First-principles data

Mo in place of one Ir atom 3.8 Å below the Ir(100) surface
functional: BEEF-vdW on rescaled rev-vdW-DF2 geometries
remark: the same calculation in rev-vdW-DF2 missed its lab check on pure metals; the real surface reconstructs, unlike this one
substitution energy (Mo taken from solid Mo, Ir returned to solid Ir): -0.93 eV

C in place of one Ti atom 2.2 Å below the Ti(0001) surface
functional: rev-vdW-DF2
remark: this method missed its lab check on pure metals; magnetic, but relaxed without spin; a whole plane shifted sideways, so it may depend on the slab's size; metastable, as a structure with a displaced host atom lies over 1 eV lower
substitution energy (C taken from gaseous CH4 minus 2 H2, Ti returned to solid Ti): 1.58 eV

substitutional Ga at the Si site 0.6 Å below the Co/Si-terminated CoSi(100) surface
functional: rev-vdW-DF2
remark: this method missed its lab check on pure metals; the clean slab may be magnetic
substitution energy (Ga taken from gaseous GaH3 minus 3/2 H2, Si returned to solid Si): -1.02 eV

substitutional B at a lattice site 2.3 Å below the stepped Ru(10-15) surface
functional: BEEF-vdW on rescaled rev-vdW-DF2 geometries
remark: the same calculation in rev-vdW-DF2 missed its lab check on pure metals
substitution energy (B taken from gaseous BH3 minus 3/2 H2, Ru returned to solid Ru): 0.29 eV
segregation energy (from the like site 3.9 Å deep, negative if this site is favored): -0.76 eV

Mg substituting for one Si atom at a depth of 4.1 Å in Si-terminated NbSi₂(10-12)
functional: rev-vdW-DF2
remark: this method missed its lab check on pure metals
substitution energy (Mg taken from solid Mg, Si returned to solid Si): 1.58 eV

Ru in place of one Ni atom 3.8 Å below the Si-terminated NiSi2(111) surface
functional: r²SCAN+rVV10 on rescaled rev-vdW-DF2 geometries
remark: the same calculation in rev-vdW-DF2 missed its lab check on pure metals
substitution energy (Ru taken from solid Ru, Ni returned to ferromagnetic solid Ni): -0.35 eV

substitutional Si at the Ir site 2.3 Å below the Al/Ir-terminated IrAl(110) surface
functional: rev-vdW-DF2
remark: this method missed its lab check on pure metals; metastable, as a structure with a displaced host atom lies lower
substitution energy (Si taken from solid Si, Ir returned to solid Ir): 1.94 eV
segregation energy (from the like site 4.4 Å deep, negative if this site is favored): -1.02 eV

substitutional C at the Ti site 5.1 Å below the Si/Ti-terminated Ti₅Si₃(0001) surface, C moves off-site on relaxation
functional: BEEF-vdW on rescaled rev-vdW-DF2 geometries
remark: the same calculation in rev-vdW-DF2 missed its lab check on pure metals
substitution energy (C taken from gaseous CH4 minus 2 H2, Ti returned to solid Ti): 3.57 eV

In_W defect 5.1 Å beneath the Si-terminated surface of tetragonal WSi₂(112)
functional: BEEF-vdW on rescaled rev-vdW-DF2 geometries
remark: the same calculation in rev-vdW-DF2 missed its lab check on pure metals
substitution energy (In taken from gaseous InH3 minus 3/2 H2, W returned to solid W): 2.28 eV

substitutional Ti at the Ni site 4.0 Å below the Ni/Si-terminated NiSi(111) surface, cell edges b₀ < a₀ < c₀
functional: RPBE on rescaled rev-vdW-DF2 geometries
remark: the same calculation in rev-vdW-DF2 missed its lab check on pure metals
substitution energy (Ti taken from solid Ti, Ni returned to ferromagnetic solid Ni): 1.09 eV

Ru in place of one Rh atom in the top plane of the Rh(111) surface
functional: RPBE on rescaled rev-vdW-DF2 geometries
remark: the same calculation in rev-vdW-DF2 missed its lab check on pure metals
substitution energy (Ru taken from solid Ru, Rh returned to solid Rh): 0.31 eV
segregation energy (from the like site 4.3 Å deep, negative if this site is favored): 0.28 eV

substitutional In at the Sc site 4.9 Å below the Al/Sc-terminated Al₃Sc(111) surface
functional: rev-vdW-DF2
remark: this method missed its lab check on pure metals
substitution energy (In taken from gaseous InH3 minus 3/2 H2, Sc returned to solid Sc): 1.34 eV

Ru substituting for one Si atom at a depth of 1.5 Å in Si-terminated IrSi(011), cell edges b₀ < a₀ < c₀
functional: BEEF-vdW on rescaled rev-vdW-DF2 geometries
remark: the same calculation in rev-vdW-DF2 missed its lab check on pure metals; a whole plane shifted sideways, so it may depend on the slab's size
substitution energy (Ru taken from solid Ru, Si returned to solid Si): 2.75 eV

Ga in place of one Ni atom 4.4 Å below the Ni-terminated δ-Ni2Si(100) surface, axes b < a < c
functional: rev-vdW-DF2
remark: this method missed its lab check on pure metals; the clean slab may be magnetic
substitution energy (Ga taken from gaseous GaH3 minus 3/2 H2, Ni returned to ferromagnetic solid Ni): -0.07 eV

Sb in place of one Cu atom 1.2 Å below the Cu(110) surface, Sb relaxes off the site
functional: rev-vdW-DF2
remark: this method missed its lab check on pure metals
substitution energy (Sb taken from gaseous SbH3 minus 3/2 H2, Cu returned to solid Cu): -1.80 eV
segregation energy (from the like site 3.7 Å deep, negative if this site is favored): -1.05 eV

Ga in place of one Si atom 5.1 Å below the Si-terminated PtSi(011) surface, axes b < a < c
functional: BEEF-vdW on rescaled rev-vdW-DF2 geometries
remark: the same calculation in rev-vdW-DF2 missed its lab check on pure metals
substitution energy (Ga taken from gaseous GaH3 minus 3/2 H2, Si returned to solid Si): -1.60 eV

Sb_Mo defect 3.1 Å beneath the Si-terminated surface of tetragonal MoSi₂(112)
functional: BEEF-vdW on rescaled rev-vdW-DF2 geometries
remark: the same calculation in rev-vdW-DF2 missed its lab check on pure metals; metastable, as a structure with a displaced host atom lies lower
substitution energy (Sb taken from gaseous SbH3 minus 3/2 H2, Mo returned to solid Mo): 3.32 eV
segregation energy (from the like site 5.0 Å deep, negative if this site is favored): -1.02 eV

Ag on Ru's site in amorphous Ru70Ta30, mean over sites
functional: PBEsol on r²SCAN geometries
remark: not checked against measurements; a learned potential made the glass
substitution energy (against bulk Ag and bulk Ru): 1.38 eV

Si-terminated MnP-type RhSi(011) with N substituted for one Rh atom 0.8 Å below the surface, nitrogen atom shifts off its nominal site on relaxing, crystal axes b < a < c
functional: r²SCAN+rVV10 on rescaled rev-vdW-DF2 geometries
remark: the same calculation in rev-vdW-DF2 missed its lab check on pure metals
substitution energy (N taken from gaseous NH3 minus 3/2 H2, Rh returned to solid Rh): 3.26 eV
segregation energy (from the like site 3.3 Å deep, negative if this site is favored): -0.32 eV

Si-terminated C54-TiSi₂(111) slab with one Mg-for-Si substitution in its top atomic layer, cell edges a₀ < b₀ < c₀, Mg sits off the site in the optimized structure
functional: BEEF-vdW on rescaled rev-vdW-DF2 geometries
remark: the same calculation in rev-vdW-DF2 missed its lab check on pure metals; the clean surface is partly reconstructed
substitution energy (Mg taken from solid Mg, Si returned to solid Si): 0.28 eV
segregation energy (from the like site 4.4 Å deep, negative if this site is favored): -1.14 eV

Ru substituting for one Ti atom at a depth of 4.2 Å in Al-terminated γ-TiAl(110), indices in the basis of the four-atom cell's lattice vectors
functional: BEEF-vdW on rescaled rev-vdW-DF2 geometries
remark: the same calculation in rev-vdW-DF2 missed its lab check on pure metals
substitution energy (Ru taken from solid Ru, Ti returned to solid Ti): -0.04 eV

Al(111) with one Al atom 4.7 Å below the surface replaced by Mo
functional: rev-vdW-DF2
remark: this method missed its lab check on pure metals
substitution energy (Mo taken from solid Mo, Al returned to solid Al): -0.86 eV

Ta(110) with one Ta atom 2.2 Å below the surface replaced by Ag
functional: RPBE on rescaled rev-vdW-DF2 geometries
remark: the same calculation in rev-vdW-DF2 missed its lab check on pure metals
substitution energy (Ag taken from solid Ag, Ta returned to solid Ta): 1.32 eV
segregation energy (from the like site 4.6 Å deep, negative if this site is favored): 0.54 eV

substitutional Cl at the Co site 4.1 Å below the Al/Co-terminated CoAl(110) surface
functional: r²SCAN+rVV10 on rescaled rev-vdW-DF2 geometries
remark: the same calculation in rev-vdW-DF2 missed its lab check on pure metals; the slab may have a lower magnetic state
substitution energy (Cl taken from gaseous HCl minus ½ H2, Co returned to ferromagnetic solid Co): 5.50 eV